First-principles data

KLaTi2O6 [Amm2], -2% biaxial strain in the (001) plane; vdW-DF-C09; elastic strain energy 12.10 meV atom⁻¹; avg. in-plane stress (+ = tension) -8.539 GPa
CuAsF4 [Cmmm, No. 65], at 8 GPa; DFT (PBEsol) (remark: doubtful); mean density of states in a window of roughly ±0.2 eV centred on E_F 0.486 states/eV per atom; spin polarization near the Fermi level -56.82 %